First-principles data

formula, space group, system, method, remark, result
ordered Hf₀.₅Zr₀.₅O₂, Pc, "complex formed by substitutional nitrogen on the oxygen site and substitutional silicon on the hafnium site, polar orthorhombic phase, Hf and Zr in alternate (001) planes, charge -1, at a 4-fold site of O, C1 symmetry, local vibrational mode: the highest of 3, mainly a stretch of Si-N", HSE06 at r2SCAN's lattice, "its lab check passed, but had no case like this", harmonic wavenumber 1007 cm-1
CuAl2, I4/mcm, "free-standing 1.1 nm thick (100) film, 11 atomic layers, both faces Al-terminated and cut 1.09 Å above the next Al layer, with 3.5 Cl atoms/nm² adsorbed in an ordered layer on the top face", DFT (r2SCAN), partly reconstructed from the ideal cut, height of Cl above the film's highest atom 2.07 Å; shortest distance from adsorbed Cl to Al 2.12 Å
reaction Ru(CH2CHCHCH2)(PhEt)* → Ru(CH2CHCHCH)(PhEt)* + H* on Ru(0001) precovered with 5.0 O per nm², -, "1.59 nm² cell, PhEt: ethylbenzene", harmonic transition-state theory on r2SCAN+rVV10//rev-vdW-DF2, "the same calculation in rev-vdW-DF2 missed its lab check on clean surfaces' barriers; a pose with a barely broken bond is lower; an adsorbed state may be short-lived; may be too fast, as any rise to the separated fragments isn't counted", log10 of the forward rate constant in s⁻¹ (200 °C) 6.6; log10 of the forward rate constant in s⁻¹ (300 °C) 7.8; log10 of the forward rate constant in s⁻¹ (400 °C) 8.6
one HF molecule on free-standing graphene with a four-atom hole (one C and its three neighbours), -, -, HSE06-D3(BJ) on r2SCAN+rVV10 geometries, r2SCAN+rVV10 missed its lab check on the few such cases measured, "adsorption energy (in its physisorption well, negative if bound) -0.164 eV"
formation of [RuO(C₃H₂O₄)(H₂O)₃] from [Ru(OH)₄(H₂O)₂] and C₃H₄O₄ in aqueous solution with release of 2 H₂O, -, "ligand, in any protonation state: malonate", ωB97M-V/SMD//B3LYP-D4 with no outer waters, "not checked against measurements, and ωB97M-V/SMD's mean absolute error on binding constants is 9.3 log units", log10 of the equilibrium constant at 25 °C 10.7; standard Gibbs energy of reaction at 25 °C -60.9 kJ/mol
In-Ga-O in the amorphous phase (In:Ga at. ratio 1:1), -, "In atom (bonded to 5 O and 1 H; to 5 O without the defect; 1.94 Å from the defect) at an O vacancy holding two H (charge 0; as two H on metals; the missing O was bonded to 2 In and 2 Ga; nearest metals Ga at 2.2 Å, Ga at 2.2 Å, In at 2.3 Å, In at 2.8 Å and In at 3.4 Å)", LAK on r2SCAN geometries, "such values missed their lab check, which had only other elements; a learned potential made the glass; the sign means little, as η is near 1", quadrupole coupling C_Q of ¹¹⁵In 122 MHz
"SrTiO₃ (perovskite, 8 f.u. cell, 2 Ba in place of Sr, 2 Hf in place of Ti)", -, "monoclinic Cc, single special quasirandom structure at zero stress, pseudocubic axes a ≤ b ≤ c", DFT (PBEsol), not checked against measurements; omits the quantum motion that keeps real SrTiO3 non-polar; includes local shifts around the defects, mean polar displacement of Ti along a 0.064 Å; mean polar displacement of Ti along b 0.064 Å; mean polar displacement of Ti along c 0.137 Å
Ga-Zn-O in the amorphous phase (Ga:Zn at. ratio 1:5), -, "O atom (neighbours Zn at 1.95 Å (which has 4 O), Zn at 1.97 Å (4 O), Zn at 1.99 Å (4 O), Zn at 2.01 Å (4 O); 2.16 Å from the defect) at an O vacancy (charge +2; the missing O was bonded to 4 Zn; nearest metals Zn at 2.1 Å, Zn at 2.4 Å, Zn at 2.5 Å, Zn at 2.5 Å and Zn at 3.0 Å), broadened by 1 eV, energy scale aligned to the experimental peak of ZnO", r2SCAN with a full core hole, not checked against measurements; a learned potential made the glass, peak cross-section of the O K-edge absorption (1st of 3 peaks) 1.02 Mb; peak cross-section of the O K-edge absorption (2nd of 3 peaks) 0.77 Mb; peak cross-section of the O K-edge absorption (3rd of 3 peaks) 0.48 Mb
monoclinic gallium(III) oxide, -, "complex formed by substitutional magnesium on the gallium site and substitutional magnesium on the gallium site, charge +1, spin 3/2, on the Ga site with 6 O at a mean 2.00 Å and the Ga site with 6 O at a mean 2.00 Å, about C1 symmetry, nucleus: O with 2 Ga at 1.90 Å and 1 Mg at 2.11 Å, 4.93 Å from the atom with the most spin", PBEsol on HSE06 geometries, -, isotropic ¹⁷O hyperfine coupling a -11.0 MHz; axial ¹⁷O hyperfine coupling b (A∥ = a + 2b) -23.2 MHz; quadrupole coupling eQVzz/h of ¹⁷O -3.71 MHz; net spin on the atom (in its Voronoi cell) 0.451 electrons
gaseous Pt(CO)2(py)⁻, -, "doublet, in loosely held pieces, anion of: dicarbonyl(pyridine)platinum", ωB97X-D3(BJ), -, Hirshfeld charge on the Pt atom -0.20 e; Hirshfeld spin population on the Pt atom 0.12
zircon-type hafnium silicate, -, "complex formed by substitutional boron on the silicon site and hydrogen at an interstitial site, charge +1, spin 1/2, about C1 symmetry, nucleus: H with 1 O at 0.98 Å and 1 Hf at 2.55 Å, part of the defect, 2.71 Å from the atom with the most spin", hybrid DFT (HSE06), -, isotropic ¹H hyperfine coupling a 0.22 MHz; axial ¹H hyperfine coupling b (A∥ = a + 2b) 3.19 MHz; net spin on the atom (in its Voronoi cell) -0.001 electrons
O_i in a-Ga-Zn-O (Ga:Zn = 1:2), -, "charge 0, as a peroxide ion, with O bonded to Zn at 1.96 Å, Ga at 1.98 Å, and O bonded to Ga at 1.89 Å, Zn at 2.08 Å", DFT (r2SCAN), a learned potential made the glass; the holes would rather be in the valence band, "O-O bond length 1.470 Å; highest harmonic wavenumber of the defect's atoms, with the host held 928 cm-1; mean Bader charge of that O -0.70 e"
wurtzite beryllium oxide, P6₃mc, substitutional gold on the beryllium site, hybrid DFT (HSE06), -, emission width at 300 K (electron capture at charge 0) 0.83 eV
Sr adatom on a free-standing 1H-WS₂ monolayer with a nearest-neighbour S divacancy in the top layer, -, -, HSE06+rVV10 on r2SCAN+rVV10 geometries, not checked against measurements, barrier to pass through the sheet from where it lands (from above) 8.78 eV; barrier to pass through the sheet from where it lands (from below) 9.05 eV
otherwise clean InN(101̄0) surface, -, "reaction OH* + H* → O* + H2(g) (elimination from an adsorbed fragment; the group's H leaves with the other site's H) at two bonded surface atoms (In-OH and N-H), 1.61 nm² supercell", transition-state theory on rev-vdW-DF2//r2SCAN+rVV10, not checked against measurements; a spin crossing wasn't calculated; the surface rearranged as it relaxed, "log10 of the rate constant of crossing the barrier in s⁻¹ (from the start of the path, 400 °C) -20.8; log10 of the rate constant of crossing the barrier in s⁻¹ (from the start of the path, 550 °C) -14.5; log10 of the rate constant of crossing the barrier in s⁻¹ (from the start of the path, 700 °C) -10.2"
protonolysis reaction RhCl₃F₃(g) + HCl(g) → RhCl₄F₂(g) + HF(g), -, -, ωB97X-D3(BJ), -, H-Cl distance (reacting bond in the second reactant) 1.28 Å; H-Cl Mayer bond order (reacting bond in the second reactant) 0.99
"polar orthorhombic Hf₀.₅Zr₀.₅O₂ (Pca2₁) with N on 3.12% of anion sites, charge-compensated by vacancies on 1.56% of O sites", -, "(111) epitaxial film, biaxial strain of 0%, alloy modelled by one Hf₁₆Zr₁₆O₆₁N₂ SQS, spatially uniform switching by oxygen transit through the metal planes, via Pbcm", DFT (PBEsol), the same calculation in r2SCAN+rVV10 missed its lab check; real films switch at far lower fields, intrinsic coercive field from the path's steepest slope (forward) 19.1 MV/cm; intrinsic coercive field from the path's steepest slope (backward) 18.2 MV/cm
H diffusion toward the bulk at the Cu(100) surface, -, "10.2 hydrogen adatoms per square nanometer (6 per cell), all left on the surface but the most weakly bound, which moves from its best surface site to its best buried site no deeper than 2.15 Å", rev-vdW-DF2, "not checked against measurements; metastable, as a structure with another adatom moved lies lower; a lower minimum on the outer side makes the barrier from there higher; the saddle leads to a state with another adatom moved", overall barrier (without zero-point energy) 0.30 eV
cubic zirconium carbide, Fm3̄m, "solute Ag atoms, rich limits from the elemental reference phases or the onset of spontaneous vacancy formation, neglecting secondary compound phases", DFT (r2SCAN), this method missed its lab check, "equilibrium activation energy of diffusion by C vacancies, from its most stable site (Zr-rich) 3.29 eV; equilibrium activation energy of diffusion by C vacancies, from its most stable site (C-rich) 4.43 eV"
"one-layer AlInS₂Se sheet isostructural with α-In₂Se₃, atomic layers S-Al-Se-In-S counted from the bottom", -, "polar form taken as the one with the 4-coordinated metal below, here a different polar stacking, AbBaC, at that form's lattice constant", DFT (r2SCAN), not checked against measurements, energy relative to the polar form -12.54 meV per 5-atom cell
alpha-aluminum oxide, -, "complex formed by substitutional carbon on the oxygen site and an oxygen vacancy, spin-polarized, total moment 0 μB at charge state +2 and 1 μB at charge state +1, not the lowest-energy structure but a metastable one at charge state +2", hybrid DFT (HSE06), -, transition level above valence band (+2/+1) 2.62 eV; transition level below conduction band (+2/+1) 5.49 eV
α-quartz germania, -, "germanium vacancy, spin state with total moment 1 μB for defect charge -3 and 0 μB for defect charge -4", HISS, one charge is never the lowest (negative U); an unsure charge correction; this method missed its lab check, transition level above valence band (-3/-4) 5.08 eV; transition level below conduction band (-3/-4) 1.83 eV
hexagonal lanthana, P3̄m1, "complex formed by substitutional silicon on the lanthanum site and an oxygen interstitial, charge state 0, total spin 1/2, approximate point group C1", PBEsol on HSE06 geometries, this charge is never the stable one, net spin on all the La atoms 0.01 electrons; net spin on all the O atoms 0.99 electrons; net spin on all the Si atoms 0.00 electrons
Ir(CH₂CCH₂)(CO)₃(a) → Ir(CO)₃(a) + CH₂CCH₂(a) on Ir(111) precovered with 6.2 × 10¹⁴ CH₃C/cm², -, supercell area of 1.61 nm², r2SCAN+rVV10//rev-vdW-DF2, the same calculation in rev-vdW-DF2 missed its lab check on clean surfaces' barriers, reverse activation barrier from the separately adsorbed products 1.08 eV
the gas-phase dissociation MoO2H(iPr-amd) → Mo(O)H(iPr-amd) + O, -, "iPr-amd: N,N'-diisopropylacetamidinato", ωB97M-V//ωB97X-D3(BJ), not checked against measurements; a ground state's spin is unsure, bond dissociation energy at 0 K 6.10 eV
(101)-oriented alpha-cristobalite SiO₂ with 4.9 Q3 Si-OH surface sites per nm², -, "band of the O-H stretch of weakly hydrogen-bonded OH bonded to Si (the higher in wavenumber of 2 such; one mode per cell) at the reacting site before the step In-O-H* + HfCl4 → In-O-HfCl3* + HCl (earlier: InMe3 binds at O-H and loses Me as CH4, then H2O replaces the grafted group's Me with OH, releasing CH4 (twice)), 1.6 nm² surface cell", r2SCAN+rVV10, not checked against measurements, "infrared intensity (per cell, field normal to the surface) 3.1 km/mol"
adsorbate-free Pt(111) surface, -, "ordered monolayer of the phosphonic acid C18H39O3P (R-PO(OH)2 → RPO3H* + ½ H2, R = octadecyl)", optB88-vdW on rev-vdW-DF2 geometries, "not checked against measurements; a small difference, which magnifies errors", "reaction energy per added molecule (on going from 3.75 to 4.28 per nm², negative if favourable) -1.9 eV"
baddeleyite (zirconium dioxide), -, "complex formed by substitutional niobium on the zirconium site and substitutional silicon on the zirconium site, charge -1, spin 1, about C1 symmetry, nucleus: Zr with 7 O at 2.07 to 2.26 Å, 3.45 Å from the atom with the most spin", DD-PBE0 on HSE06 geometries, -, net spin on the atom (in its Voronoi cell) 0.007 electrons
Hf₀.₇₅Zr₀.₂₅O₂:Ca (6.25 cat%) in the monoclinic P21/c phase with compensating V_O on 3.12% of sites, -, "zero stress, one Hf₂₃Zr₇Ca₂O₆₂ special quasirandom structure (SQS)", HSE06 on r2SCAN+rVV10 geometries, not checked against measurements, calculated band gap (counting any defect levels) 5.28 eV
clean p(2×2)-reconstructed Si(100) surface with asymmetric dimers, -, "band of the antisymmetric Si-C stretch of CH3 bonded to Si (mixed with the rock of CH3 bonded to Si; the lower in wavenumber of 2 such; one mode per cell) at the reacting site after the step SiMe3Cl → SiMe3* + Cl*, 1.2 nm² surface cell", rev-vdW-DF2, the product may have lower forms, harmonic wavenumber 675 cm-1
hydrolysis of the W–O bond in the WO₃ cluster model WO₂(OH)-OWO₂OH by H2O in aqueous solution, -, "cluster-continuum, 1 added explicit waters, pure H2O, hydrolysis path", r2SCAN-D4/SMD//B3LYP-D4, "this method missed its lab check; the change with temperature is unreliable; the metal has fewer neighbors than in many solids, so may react far more easily than its film; the metal may hold too few waters; ωB97M-V's barriers on metals are below measured ones; forms with a further bridge, which can be much lower, were left out", "log10 of the Eyring rate per bond in s⁻¹ (80 °C, in pure water) 7.8; log10 of the Eyring rate per bond in s⁻¹ (160 °C, in pure water) 8.6"
gaseous Sb(OH)(OiPr)2, -, name: hydroxodiisopropoxoantimony, binary-encounter-Bethe (BEB) theory on Hartree-Fock orbitals with an ωB97M-V threshold, this method missed its lab check, peak total electron-impact ionization cross section 23.5 Å²